DFT results

| compound | space group | method | remark | energy of formation [eV per atom] |
|---|---|---|---|---|
| Al2SnS4 | Cmcm | r²SCAN | - | -0.91 |
| Ag2CoCu3Sn6 | P3m1 | rSCAN | doubtful: it includes the strain energy of another functional's geometry | 0.07 |